## rhombohedral Al₃Sc₂Zn [R-3m], +0.75% equibiaxial strain in (0001)
DFT (r2SCAN) results
atomic volume: 17.8 Å³/atom

## rhombohedral Ag₂CdLa [R-3m]
hybrid DFT (HSE06) results
computed electronic band gap: 0.00 eV